AsC<sub>2</sub>GaV<sub>4</sub> in P-6m2, hexagonal by PBEsol -> average DOS within approximately ±0.2 eV of the Fermi level 0.549 states/eV per atom, Voigt–Reuss–Hill shear modulus 130.6 GPa, modulus of elasticity (Hill average) 322.2 GPa, C<sub>11</sub> 348.6 GPa, C<sub>12</sub> 103.3 GPa, C<sub>13</sub> 144.3 GPa
MgOY<sub>3</sub> in Pm-3m, cubic by r2SCAN -> mean atomic volume 23 Å³ per atom
MnGa2SO3 in P1 by HSE06 (remark: not the ground state) -> net spin moment 0.7 μB per atom
BaCl<sub>6</sub>Na<sub>2</sub>Sn in R3, rhombohedral, using the Na<sub>2</sub>SrSnCl<sub>6</sub> cell parameters by HSE06 -> lowest zone-centre optic mode frequency (negative when imaginary) 61.45 cm⁻¹
C<sub>2</sub>PSbSc<sub>4</sub> in P-6m2, hexagonal by PET-OMat-S (machine-learned potential) -> heat of formation -0.8 eV/atom
AsBaGeRu<sub>2</sub> in I4mm, tetragonal by PBEsol -> mean atomic volume 20 Å³ per atom
Ir<sub>3</sub>O<sub>8</sub>Ru in R-3, rhombohedral by r2SCAN -> density 11.58 g/cm3, avg. NN distance r<sub>NN</sub> 1.989 Å, cell parameter a 6.890 Å, c 8.428 Å, ⟨d<sub>NN</sub>⟩ (Ru site, 6-fold coordination) 1.987 Å
Ca2SF2 in P-3m1, +1.5% shear strain between [0001] and [1-100] by PBEsol (remark: without LO-TO splitting) -> top zone-centre optical mode 326 cm⁻¹